First-principles data

compound	space group	case	functional	remark	result
Sr2HfTiO6	Pmm2	-2.4% biaxial strain in the (001) plane	SevenNet-0 (machine-learned potential)	-	strain energy Es 14.07 meV/atom; average in-plane stress (tensile positive) -6.386 GPa
Al4CuTi	Amm2, #38	+1% (001) biaxial strain, out-of-plane dimension fixed	EAM (force field)	-	strain energy Es 1.711 meV/atom; average in-plane stress (tensile positive) 1.665 GPa
La3Ag3Si2Ge	P-6	-0.5% biaxial strain in the (0001) plane	PET-OMAD-S (machine-learned potential)	-	strain energy Es 0.263 meV/atom; average in-plane stress (tensile positive) -0.392 GPa
platinum diselenide	-	sheet, +3% in-plane biaxial strain	GFN1-xTB (tight binding)	-	strain energy Es 15.52 meV/atom; mean normal membrane stress (tension positive) 1.984 N/m
barium titanium oxide	Amm2, #38	uniaxially strained by +4.5% along [100], zero transverse strain	MACE-MPA-0 (machine-learned potential)	-	strain energy Es 18.77 meV/atom; uniaxial stress (+ tensile, − compressive) 9.136 GPa
NiMgO2	C2/m, #12	under biaxial strain of +0.75% in the (001) plane	rigid-ion Morse (force field)	-	strain energy Es 1.152 meV/atom; average in-plane stress (tensile positive) 2.558 GPa
zinc(II) sulfide	P63mc, #186	[1-100], [0001] shear strain component = +1.12%	PBE	-	strain energy Es 0.226 meV/atom; shear stress σs 0.322 GPa
tin monotelluride	-	sheet, uniaxial strain of +0.75% in the sheet plane, transverse to the shortest primitive vector	PBE	-	strain energy Es 0.227 meV/atom; in-plane uniaxial stress (+ tensile, − compressive) 0.236 N/m
La3ReO8	Cmcm	+1% uniaxial strain along [100], other dimensions held	PBEsol	-	strain energy Es 0.787 meV/atom; uniaxial stress (+ tensile, − compressive) 2.251 GPa
platinum	-	+2.4% (111) biaxial strain, out-of-plane dimension fixed	PBE	doubtful: it includes the strain energy of another functional's geometry	strain energy Es -31.54 meV/atom
SnNiCu2	Pm, #6	[001], [010] shear strain component = +3%	PET-OMat-S (machine-learned potential)	-	strain energy Es 1.935 meV/atom; shear stress σs 1.443 GPa
half-Heusler yttrium platinum antimonide	-	under biaxial strain of -1% in the (001) plane	PET-OMat-S (machine-learned potential)	-	strain energy Es 2.607 meV/atom; average in-plane stress (tensile positive) -1.761 GPa
Ti3NbC4	P-43m	-2% uniaxial strain along [110]	GFN1-xTB (tight binding)	-	strain energy Es 1.334 meV/atom; uniaxial stress (+ tensile, − compressive) -1.889 GPa
Co7Fe	P4/mmm, #123	[110], [001] shear strain component = +2.25%	EAM (force field)	-	strain energy Es 1.730 meV/atom; shear stress σs 2.233 GPa
ilmenite-type manganese metastannate	R-3, #148	under biaxial strain of +1.5% in the (0001) plane	rigid-ion Morse (force field)	-	strain energy Es 5.147 meV/atom; average in-plane stress (tensile positive) 4.457 GPa
wurtzite aluminum antimonide	-	under biaxial strain of +1.2% in the (11-20) plane	PBEsol	-	strain energy Es 2.809 meV/atom; average in-plane stress (tensile positive) 1.266 GPa
Ruddlesden-Popper Sr2SnO4	I4/mmm	-2% biaxial strain in the (100) plane	PET-OMAD-S (machine-learned potential)	-	strain energy Es 10.74 meV/atom; average in-plane stress (tensile positive) -6.067 GPa
Mg2CdZnO4	P4/mmm	-1% biaxial strain in the (100) plane	PBE	-	strain energy Es 1.767 meV/atom; average in-plane stress (tensile positive) -2.446 GPa
ordered Mg0.5Cd0.5Se	P3m1, #156	under biaxial strain of +0.75% in the (11-20) plane	PBE	-	strain energy Es 0.563 meV/atom; average in-plane stress (tensile positive) 0.503 GPa
PbRb2O3	Cmc21, #36	-3% (001) biaxial strain, out-of-plane dimension fixed	PBE	doubtful	strain energy Es 11.50 meV/atom
Ga3InSe3S	P3m1, #156	+4.5% strain applied along the [1-100] axis	r2SCAN+rVV10	-	strain energy Es 12.68 meV/atom; uniaxial stress (+ tensile, − compressive) 3.572 GPa
Cu2CN2	I4/mmm, #139	under biaxial strain of -2.25% in the (100) plane	PBEsol	-	strain energy Es 7.058 meV/atom; average in-plane stress (tensile positive) -4.069 GPa
BiSbSeTe2	C2/m, #12	+3% (100) biaxial strain, out-of-plane dimension fixed	PBE+D3	-	strain energy Es 16.47 meV/atom; average in-plane stress (tensile positive) 2.484 GPa
Cu2CdSnO4	C2/m	+1.5% biaxial strain in the (001) plane	PBE+U+D3(BJ)	-	strain energy Es 3.631 meV/atom; average in-plane stress (tensile positive) 2.720 GPa
ordered Cd0.5Hg0.5S	P3m1, #156	+2% strain applied along the [0001] axis	PET-MAD-S 1.6 (machine-learned potential)	-	strain energy Es 1.903 meV/atom; uniaxial stress (+ tensile, − compressive) 1.211 GPa
ordered Cd0.5Zn0.5Te	P-4m2, #115	uniaxially strained by -1.5% along [100], zero transverse strain	PBE	-	strain energy Es 1.391 meV/atom; uniaxial stress (+ tensile, − compressive) -0.929 GPa
gold monobromide	P42/ncm, #138	-1.5% strain applied along the [100] axis	PBE+D3(BJ)	-	strain energy Es 0.268 meV/atom; uniaxial stress (+ tensile, − compressive) -0.210 GPa
ordered Sn0.2Si0.8	R3m, #160	+1.5% (0001) biaxial strain, out-of-plane dimension fixed	PBEsol	-	strain energy Es 5.593 meV/atom; average in-plane stress (tensile positive) 2.611 GPa
SnZrAs2I2	P2/m, #10	under biaxial strain of +2% in the (100) plane	PBE+D3(BJ)	doubtful	strain energy Es 2.548 meV/atom
In2S2Se	Cc, #9	under biaxial strain of -3% in the (001) plane	PET-MAD-S 1.6 (machine-learned potential)	-	strain energy Es 19.20 meV/atom; average in-plane stress (tensile positive) -4.490 GPa
rutile titania	-	uniaxially strained by +2% along [001], zero transverse strain	LDA	-	strain energy Es 6.450 meV/atom; uniaxial stress (+ tensile, − compressive) 10.07 GPa
TiMo2Si2C5	R3m	+4.5% uniaxial strain along [1-100]	SevenNet-0 (machine-learned potential)	-	strain energy Es 10.96 meV/atom; uniaxial stress (+ tensile, − compressive) 6.858 GPa